| Formula | Space group | Functional | Result |
|---|---|---|---|
| Ba4AgIn | C2/c, No. 15 | r²SCAN | principal EFG component Vzz at the Ag site 7.65 ×10²¹ V/m²; silver electric field gradient (EFG) asymmetry parameter 0.68; principal EFG component Vzz at the In site 7.76 ×10²¹ V/m²; indium electric field gradient (EFG) asymmetry parameter 0.78; magnitude of the In quadrupole coupling constant 145 MHz; highest nuclear quadrupole resonance frequency of indium 22.9 MHz |
| Ti2NbIr | P42/mmc | r²SCAN | principal EFG component Vzz at the Ir site 6.40 ×10²¹ V/m²; iridium electric field gradient (EFG) asymmetry parameter 0.48; magnitude of the Ir quadrupole coupling constant 126 MHz; highest nuclear quadrupole resonance frequency of iridium 65.6 MHz |
| Rb2AuF6 | C2/m | r²SCAN | principal EFG component Vzz at the Au site -25.8 ×10²¹ V/m²; gold electric field gradient (EFG) asymmetry parameter 0.08 |
| Y2Rh3Au | R-3m | r²SCAN | principal EFG component Vzz at the Au site -24.9 ×10²¹ V/m²; gold electric field gradient (EFG) asymmetry parameter 0.00 |
| CaAu2 | Imma, No. 74 | r²SCAN | principal EFG component Vzz at the Au site 19.6 ×10²¹ V/m²; gold electric field gradient (EFG) asymmetry parameter 0.26 |
| SrPtAl4 | Cmcm, No. 63 | r²SCAN | principal EFG component Vzz at the Pt site 5.59 ×10²¹ V/m²; platinum electric field gradient (EFG) asymmetry parameter 0.82 |
| La6ScIn | P4/mmm, No. 123 | r²SCAN | principal EFG component Vzz at the Sc site -0.39 ×10²¹ V/m²; scandium electric field gradient (EFG) asymmetry parameter 0.00; magnitude of the Sc quadrupole coupling constant 2.09 MHz; highest nuclear quadrupole resonance frequency of scandium 0.447 MHz |
| RuOsTe4 | P2/m, No. 10 | r²SCAN | principal EFG component Vzz at the Os site -11.3 ×10²¹ V/m²; osmium electric field gradient (EFG) asymmetry parameter 0.52 |
| Ce3PdPt2InSn2 | Amm2, No. 38 | r²SCAN | principal EFG component Vzz at the Pt site 43.9 ×10²¹ V/m²; platinum electric field gradient (EFG) asymmetry parameter 0.10 |
| Ag2HgGeSeS3 | Cm, No. 8 | r²SCAN | principal EFG component Vzz at the Ge site 1.06 ×10²¹ V/m²; magnitude of the Ge quadrupole coupling constant 5.00 MHz; highest nuclear quadrupole resonance frequency of germanium 0.816 MHz |
| Sr5Pt2Au | I4/mcm, No. 140 | r²SCAN | principal EFG component Vzz at the Pt site -18.2 ×10²¹ V/m²; platinum electric field gradient (EFG) asymmetry parameter 0.03; principal EFG component Vzz at the Au site -14.1 ×10²¹ V/m²; gold electric field gradient (EFG) asymmetry parameter 0.00; magnitude of the Au quadrupole coupling constant 187 MHz; highest nuclear quadrupole resonance frequency of gold 93.4 MHz |
| CaHfZrIr2 | I-4m2, No. 119 | r²SCAN | principal EFG component Vzz at the Ir site -26.2 ×10²¹ V/m²; iridium electric field gradient (EFG) asymmetry parameter 0.11; magnitude of the Ir quadrupole coupling constant 516 MHz; highest nuclear quadrupole resonance frequency of iridium 259 MHz |
| Hf3PtCu2 | P-3m1 | r²SCAN | principal EFG component Vzz at the Pt site 8.29 ×10²¹ V/m²; platinum electric field gradient (EFG) asymmetry parameter 0.00 |
| La6SiN4 | Cmcm, No. 63 | r²SCAN | principal EFG component Vzz at the Si site 1.99 ×10²¹ V/m²; silicon electric field gradient (EFG) asymmetry parameter 0.41 |
| La7P5S | Cmcm, No. 63 | r2SCAN+rVV10 | principal EFG component Vzz at the S site 1.47 ×10²¹ V/m²; sulfur electric field gradient (EFG) asymmetry parameter 0.68; magnitude of the S quadrupole coupling constant 2.46 MHz; highest nuclear quadrupole resonance frequency of sulfur 1.32 MHz |
| NiAu4Zn2 | I4/mmm, No. 139 | r²SCAN | principal EFG component Vzz at the Au site -21.2 ×10²¹ V/m²; gold electric field gradient (EFG) asymmetry parameter 0.92 |
| Y3IrCu3 | C2/m, No. 12 | r²SCAN | principal EFG component Vzz at the Ir site -19.4 ×10²¹ V/m²; iridium electric field gradient (EFG) asymmetry parameter 0.58; magnitude of the Ir quadrupole coupling constant 382 MHz; highest nuclear quadrupole resonance frequency of iridium 202 MHz |
| RbAuZrTe3 | P21/m, No. 11 | r2SCAN+rVV10 | principal EFG component Vzz at the Au site 5.03 ×10²¹ V/m²; gold electric field gradient (EFG) asymmetry parameter 0.51 |
| NbNi2Pt2 | C2/c, No. 15 | r²SCAN | principal EFG component Vzz at the Pt site -8.24 ×10²¹ V/m²; platinum electric field gradient (EFG) asymmetry parameter 0.03 |
| ThOsSi3 | I4mm, No. 107 | r²SCAN | principal EFG component Vzz at the Os site -14.2 ×10²¹ V/m²; osmium electric field gradient (EFG) asymmetry parameter 0.00 |
| Ca8Ga2Sn | C2/m | r²SCAN | principal EFG component Vzz at the Sn site 8.24 ×10²¹ V/m²; tin electric field gradient (EFG) asymmetry parameter 0.43 |
| RbHg(OCN)3 | Pnma, No. 62 | r²SCAN | principal EFG component Vzz at the Hg site -49.8 ×10²¹ V/m²; mercury electric field gradient (EFG) asymmetry parameter 0.29 |
| PdAu2Ga4 | C2/m, No. 12 | r²SCAN | principal EFG component Vzz at the Au site -19.6 ×10²¹ V/m²; gold electric field gradient (EFG) asymmetry parameter 0.97 |
| CrFe2Ir | I4/mmm, No. 139 | r²SCAN | principal EFG component Vzz at the Ir site -15.4 ×10²¹ V/m²; iridium electric field gradient (EFG) asymmetry parameter 0.00; magnitude of the Ir quadrupole coupling constant 303 MHz; highest nuclear quadrupole resonance frequency of iridium 151 MHz |